Calculated properties

crystal  system  functional  remark  result
clean Si(001)-2×1 at an in-plane strain of +1.5%  reaction Pb (adatom) + Si (top layer) → Pb (top layer) + Si (adatom) (an adatom's exchange into the top layer), A = 2.44 nm² per surface cell  r²SCAN+rVV10  not checked against measurements; a bare dimer is flat rather than buckled in some state; a structure isn't fully relaxed; its electronic state is in doubt; on this stretched face a flat dimer may be lower  activation barrier 1.81 eV; reverse barrier 1.39 eV
α-cristobalite SiO2(101) with 4.9 single silanols per nm²  reaction O-Ta(NtBu)(NEtMe)2* + H2O → O-Ta(NtBu)(NEtMe)(OH)* + HNEtMe (co-reactant's ligand exchange; following O-H* + Ta(NtBu)(NEtMe)3 → O-Ta(NtBu)(NEtMe)2* + HNEtMe; the grafted Ta is bonded to one O of the surface), 1.63 nm² cell  r²SCAN+rVV10  this method missed its lab check on barriers; a higher saddle may lie on the way; a lower path may exist; the reference surface relaxed to a lower form  transition-state energy above the adsorbed reactants 0.46 eV; energy of the transition state with respect to the infinitely separated reactants -0.28 eV; reverse barrier from the adsorbed products 0.50 eV
hydroxylated monoclinic HfO2(001) with 7.6 bridging OH/nm²  reaction O-H* + MgCp2 → O-Mg(C5H5)* + CpH (first ligand exchange), A = 1.06 nm² per surface cell  RPBE//r²SCAN+rVV10  r2SCAN+rVV10 missed its lab check on barriers; a higher saddle may lie on the way  transition-state energy relative to the adsorbed state 0.16 eV; TS energy vs. separated reactants 0.90 eV; reverse barrier from the adsorbed products 1.19 eV
Rh(111) surface, no adsorbates or surface termination groups  reaction RuCp2 → Ru(C5H5)* + C5H5* (dissociative adsorption), A = 0.99 nm² per surface cell  RPBE//r²SCAN+rVV10  r2SCAN+rVV10 missed its lab check on barriers; a barrierless path may exist; a higher saddle may lie on the way; a lower path may exist; crowded by its periodic images; its electronic state is in doubt; r2SCAN+rVV10's magnetism here may be an artefact; the saddle covers only a later part of the step; the saddle may be that of another motion  activation energy (largest minimum-to-saddle rise) 0.09 eV
chlorinated α-Al2O3(0001) with surface densities of 5.1 nm⁻² terminal Cl and 5.1 nm⁻² bridging OH  reaction O-H* + ZnEt2 → O-ZnEt* + C2H6 (first ligand exchange), A = 1.37 nm² per surface cell  r²SCAN+rVV10  this method missed its lab check on barriers; a lower path may exist  transition-state energy relative to the adsorbed state 0.65 eV; TS energy vs. separated reactants 0.26 eV; Eb,rev from an intermediate state 2.39 eV; effective energy barrier including the desorption step (largest climb from any state to any later state) 0.68 eV
Si(100)-(2×1), with one H on each dimer atom  etch step (*Si)2(*SiH)SiF + HF(g) → (*Si)(*SiH)SiF2 + *SiH (HF breaking the Si-Si back bond; doped with P; P in place of a subsurface Si, two bonds from the site), 1.18 nm² cell  HSE06-D3(BJ)//r²SCAN+rVV10  r2SCAN+rVV10 missed its lab check on barriers; a state is metallic, and so sensitive to the k-mesh; for very heavy doping, and the dopant's effect is uncertain by about 0.1 eV; its electronic state is in doubt  intrinsic activation barrier (referenced to the adsorbed reactants) 1.76 eV; ETS (relative to separated reactants) 1.42 eV; reverse barrier 1.89 eV
hydroxylated rutile SnO2(110) with 4.7 on-top OH and 4.7 bridging OH per square nanometre  reaction O-H* + GaCl3 → O-GaCl2* + HCl (first ligand exchange), A = 1.29 nm² per surface cell  rev-vdW-DF2//r²SCAN+rVV10  r2SCAN+rVV10 missed its lab check on barriers; a lower path may exist; other bonds change too; sensitive to the slab's thickness  transition-state energy relative to the adsorbed state 1.18 eV; effective energy barrier including the desorption step (largest climb from any state to any later state) 1.32 eV
hydroxylated monoclinic ZrO2(-111), with 4.5 bridging OH per nm²  reaction O-Zr(C5H5)(NMe2)2* + O3 → O-Zr(C5H5)(NMe2)(NMeCH2-OOOH)* (oxidant's insertion; following O-H* + ZrCp(NMe2)3 → O-Zr(C5H5)(NMe2)2* + HNMe2; the grafted Zr is bonded to two O of the surface), 1.33 nm² cell  r²SCAN+rVV10  not checked against measurements; a barrierless path may exist; a lower path may exist; a spin crossing wasn't calculated; an electron probably moves on adsorption; one determinant describes ozone poorly; other bonds change too; the surface has already gained unpaired spins  transition-state energy relative to the adsorbed state 1.05 eV
otherwise clean GaSb(110)  reaction H* + H* → H2(g) (recombinative desorption) at two top atoms that face each other across a trough (Ga-H and Sb-H), 1.58 nm² cell  r²SCAN+rVV10  this method missed its lab check on barriers  activation barrier 0.65 eV; reverse barrier from the adsorbed products 1.08 eV
ScF3(100) at its fivefold site  ligand transfer F* + AlCl(CH3)2 → CH3* + AlFCl(CH3), which hands CH3 to a top Sc atom (originally bonded to 5 F; already with 2 CH3 in place of as many F), 1.62 nm² cell  RPBE//r²SCAN+rVV10  r2SCAN+rVV10 missed its lab check on barriers; a lower path may exist  ΔE‡ relative to the adsorbed state 2.09 eV; ETS relative to the separated reactants 1.11 eV
H-terminated Ge(111) (one H per surface Ge atom)  etch step (*Ge)SiI3 → *GeI + SiI2(g) (SiI2 leaving), simulation cell of 1.25 nm²  HSE06-D3(BJ)//r²SCAN+rVV10 with a ωB97M-V cluster correction  r2SCAN+rVV10 missed its lab check on barriers  energy barrier 1.55 eV; reverse barrier from the adsorbed products 0.52 eV; overall Ea (max. rise from any state to a later one, incl. desorption) 1.80 eV
β-Si3N4(0001) with OH and NH coverages of 6.0 and 6.0 nm⁻²  etch step (*N)2(*NH)Si(OH) + H2O(g) + H2O(g) → (*N)(*NH)Si(OH)2 + *NH + H2O(g) (H2O breaking the Si-N back bond (to *N), with a second H2O as the proton's relay), simulation cell of 1.50 nm²  rev-vdW-DF2//r²SCAN+rVV10  r2SCAN+rVV10 missed its lab check on barriers; the surface is metastable, as it has a lower form  intrinsic activation barrier (referenced to the adsorbed reactants) 2.02 eV; ETS (relative to separated reactants) 0.88 eV; reverse barrier height (from an intermediate state) 0.79 eV
hydrogenated amorphous Si network (H12Si108) in which 10% of the atoms are H  reaction Si-Si + HCl → Si-Cl + H-Si of one molecule with one Si-Si bond, for the bond that gave the lowest TS in the search  PBE0-D3(BJ) on r²SCAN+rVV10 geometries  barely checked against measurements; a learned potential made the glass; probably about 0.2 eV too low, to judge by coupled cluster on molecules; the molecule may have easier ways to react; the attacked bond doesn't fully break  activation energy relative to the molecule's lowest-energy state next to the bond 0.18 eV
hydroxylated hexagonal La2O3(0001), with 10.0 OH per nm²  reaction O-Zr(NMe2)3* + H2O → O-Zr(NMe2)2(OH)* + HNMe2 (co-reactant's ligand exchange; following O-H* + Zr(NMe2)4 → O-Zr(NMe2)3* + HNMe2; the grafted Zr is bonded to one O and two OH of the surface), 1.20 nm² cell  RPBE//r²SCAN+rVV10  r2SCAN+rVV10 missed its lab check on barriers; a higher saddle may lie on the way; the saddle covers only a later part of the step  E_act, measured from the start of the reaction coordinate 0.84 eV; TS energy vs. separated reactants -0.08 eV; effective energy barrier including the desorption step (largest climb from any state to any later state) 0.86 eV
clean InAs(111)B-(2×2) surface  reaction GaCl3(g) → GaCl2* + Cl* (dissociative adsorption) at two atoms of one trimer (bare As and bare As), A = 1.92 nm² per surface cell  RPBE//r²SCAN+rVV10  r2SCAN+rVV10 missed its lab check on barriers  transition-state energy relative to the adsorbed state 1.25 eV; TS energy vs. separated reactants 1.18 eV; reverse barrier 0.77 eV
non-crystalline Si2N2O with functional groups at areal densities of 1.7 nm⁻² (NH2), 3.4 nm⁻² (OH) and 3.4 nm⁻² (NH)  etch step (*O)Si(OH)3 + H2O(g) → *OH + Si(OH)4(g) (H2O breaking the last Si-O back bond, with a neighbouring group of the surface as the proton's relay; once the site has reacted with 2 H2O), Si site with initial Si-O bond lengths of 1.62, 1.62, 1.63 and 1.63 Å, cleavage of the 1.62 Å bond, 1.18 nm² surface cell  HSE06-D3(BJ)//r²SCAN+rVV10  r2SCAN+rVV10 missed its lab check on barriers; its edge-sharing tetrahedra may be unusually reactive; one patch of a glass that a learned potential made; one site of one small amorphous model; the surface is metastable, as it has a lower form  intrinsic activation barrier (referenced to the adsorbed reactants) 1.47 eV; ETS (relative to separated reactants) 0.98 eV; reverse barrier from the adsorbed products 1.13 eV; overall Ea (max. rise from any state to a later one, incl. desorption) 1.54 eV
hydroxylated wz-ZnO(10-10) surface bearing 3.0 terminal and 3.0 bridging OH plus 3.0 H2O per nm²  reaction O-H* + WF6 → O-WF5* + HF (first ligand exchange), A = 1.34 nm² per surface cell  rev-vdW-DF2//r²SCAN+rVV10  r2SCAN+rVV10 missed its lab check on barriers; other bonds change too  transition-state energy relative to the adsorbed state 0.98 eV; TS energy vs. separated reactants -0.38 eV; reverse barrier from the adsorbed products 0.63 eV; effective energy barrier including the desorption step (largest climb from any state to any later state) 0.98 eV
clean InP(111)A-2×2  reaction GaCl3(g) → GaCl2* + Cl* (dissociative adsorption; GaCl2 goes to the P atom and Cl to the In atom) at two bonded surface atoms (bare In and bare P), 1.80 nm² cell  rev-vdW-DF2//r²SCAN+rVV10  r2SCAN+rVV10 missed its lab check on barriers  transition-state energy relative to the adsorbed state 0.11 eV; TS energy vs. separated reactants -1.76 eV
Si0.5Ge0.5(100), with OH on each dimer's Si and H on its Ge, on alternate sides of the row  etch step (*GeH)(*Si)2Si(OH) + HCl(g) → (*GeH)(*Si)2SiCl + H2O(g) (HCl replacing OH), at the Si that starts bonded to O at 1.66, Si at 2.35, Si at 2.36 and Ge at 2.47 Å, whose 1.66 Å bond breaks, 1.22 nm² cell  rev-vdW-DF2//r²SCAN+rVV10  r2SCAN+rVV10 missed its lab check on barriers; one random arrangement of the alloy  intrinsic activation barrier (referenced to the adsorbed reactants) 0.69 eV; ETS (relative to separated reactants) 0.24 eV; reverse barrier from the adsorbed products 0.88 eV
fluorinated β-Ga2O3(010), with 11.6 F per nm²  ligand transfer F* + AlCl(CH3)2 → Cl* + AlF(CH3)2, which hands Cl to a top Ga atom (originally bonded to 3 F and 2 O), 1.37 nm² cell  ωB97M-V//r²SCAN+rVV10  r2SCAN+rVV10 missed its lab check on barriers; a higher saddle may lie on the way; a lower path may exist; the surface is metastable, as it has a lower form  ΔE‡ relative to the adsorbed state 0.36 eV; ETS relative to the separated reactants -1.96 eV; reverse barrier from the adsorbed products 0.27 eV
Ir(111) at a terrace loading of 8.8 O/nm²  etch step *IrO2 + *O → IrO3(g) (the Ir is an adatom, and takes O from the terrace), surface area of 1.02 nm² per cell  r²SCAN+rVV10  not checked against measurements; a higher saddle may lie on the way; its electronic state is in doubt  activation barrier 0.86 eV; reverse barrier from the adsorbed products 0.96 eV
HfSiO4 in the amorphous state  reaction Si-O + CH3OH → Si-OCH3 + H-O of one molecule with one Si-O bond, for the bond that gave the lowest TS in the search  r²SCAN+rVV10  barely checked against measurements; a learned potential made the glass; probably about 0.2 eV too low, to judge by coupled cluster on molecules; the search is unsure in glasses with a metal; the molecule may have easier ways to react; the attacked bond doesn't fully break; includes the molecule's move from another atom, where it may react more easily  activation energy relative to the molecule's lowest-energy state next to the bond 1.41 eV
Au(111) at zero adsorbate coverage  etch step HCl(g) → Cl (on 3 Au) + H (on 1 Au) (HCl breaking its H-Cl bond), surface area of 1.16 nm² per cell  rev-vdW-DF2//r²SCAN+rVV10  not checked against measurements  ΔE‡ relative to the adsorbed state 0.61 eV; ETS relative to the separated reactants 0.42 eV; reverse barrier 0.28 eV; effective activation energy Ea,eff (largest uphill climb from any state to a later one) 0.61 eV
organosilicate glass (SiCOH) with CH3/Si = 1/3 (Si30C10O55H30 model)  reaction Si-O + H2S → Si-SH + H-O of one molecule with one Si-O bond, for the bond that gave the lowest TS in the search  PBE0-D3(BJ) on r²SCAN+rVV10 geometries  barely checked against measurements; the glass is a bond-switching model; probably about 0.2 eV too low, to judge by coupled cluster on molecules  activation energy relative to the molecule's lowest-energy state next to the bond 1.60 eV